| Compound | System | Theory | Remark | Result |
|---|---|---|---|---|
| asymmetric Σ11 (995)/($\bar{3}$ $\bar{3}$ 13) [1$\bar{1}$0] tilt grain boundary in face-centered cubic aluminum | - | r2SCAN | not checked against measurements; a lower structure may exist | work of separation 1.67 J/m2 |
| fcc Rh Σ9 (552)/($\bar{1}$$\bar{1}$2) [1$\bar{1}$0] asymmetric tilt GB | - | PBEsol | not checked against measurements | work of separation 4.18 J/m2 |
| Σ11 (332) symmetrical tilt grain boundary with a [1$\bar{1}$0] tilt axis in body-centered cubic molybdenum | - | RPBE | not checked against measurements | work of separation 3.97 J/m2 |
| W-W contact between bcc (110) faces with interfacial Cl at 12.3 at/nm² | sequence from the lowest layer up, close-packed atomic rows parallel to each other | RPBE | the same calculation in r2SCAN missed its lab check; an idealized interface; a small or negative work is unsure; a lower structure may exist | work of separation for the easiest cleavage plane -0.03 J/m2 |
| Σ3 [1$\bar{1}$0] tilt ATGB in fcc Ir with (110) and (114) terminating planes | - | RPBE | not checked against measurements | work of separation 4.19 J/m2 |
| the Σ3 (110)/(114)[1-10] asymmetric tilt grain boundary in fcc Cu | - | r2SCAN | not checked against measurements | work of separation 3.24 J/m2 |
| Σ3 (111)[1-10] symmetric tilt grain boundary in diamond-cubic Si | - | HSE06 | not checked against measurements | work of separation 3.18 J/m2 |
| 3.5 Si/nm² at the interface of two hcp Ru(0001) crystals | sequence from the lowest layer up, close-packed atomic rows parallel to each other | r2SCAN | this method missed its lab check; an idealized interface; the parted faces rebuild | work of separation for the easiest cleavage plane 4.98 J/m2 |
| (21$\bar{3}$2) twin in MoP (WC prototype) | - | PBEsol | not checked against measurements | work of separation 3.05 J/m2 |
| Σ3 asymmetric tilt grain boundary joining (552) and (112) planes about a [1$\bar{1}$0] tilt axis in CsCl-type NiAl | - | RPBE | not checked against measurements; a lower structure may exist; the cut leaves faces that lie above the crystal's plain ones | work of separation 3.04 J/m2 |